DFT results

SiO2: α-quartz with 1 Al and 1 H added, and 2 O and 1 Si removed, in charge state +2, structure 74e4de
functional: PBEsol
energy referenced to the starting point: -2.08 eV

Si: silicon with 2 B and 1 N added, and 2 Si removed, in charge state −1, structure d2b167
functional: r²SCAN
energy referenced to the starting point: -0.70 eV

HfO2: monoclinic HfO2 with 2 O added, in charge state −2, structure 6408fd
functional: r²SCAN
energy referenced to the starting point: -0.36 eV

Al2O3: α-Al2O3 with 1 Hf and 1 Mg added, and 3 Al removed, in charge state −1, structure 9125c4
functional: PBEsol
energy referenced to the starting point: -0.20 eV